Computed values

* trigonal Ge₂Sb₂Te₅: r²SCAN+D4 density 6.17 g/cm³, energy above competing phases 30 meV/atom, states at Fermi level 0.05 per eV per atom; vs measured: density = 6.35 g/cm³ (trigonal, single crystal, X-ray density)